Calculated properties

Compound & Symmetry & Method & Result \\
\hline
LaCu$_{2}$Sb$_{2}$O$_{4}$Te$_{2}$ & I4/mmm & r²SCAN+rVV10 & interband ε2 (3 eV) 5.0; interband ε2 (5 eV) 5.2 \\
Sc3Rh2Ge3 & Cmcm & r2SCAN & interband ε2 (0.5 eV) 42; interband ε2 (0.75 eV) 34; interband ε2 (1 eV) 29; interband ε2 (1.25 eV) 24; interband ε2 (1.5 eV) 23; interband ε2 (2 eV) 17 \\